Task: estimate the r2SCAN result for Hf5TiSi6 [C2].
Answer: mean interatomic distance between titanium and its 7 nearest neighbouring atoms 2.709 Å and mean interatomic distance between hafnium and its 7 nearest neighbouring atoms 2.740 Å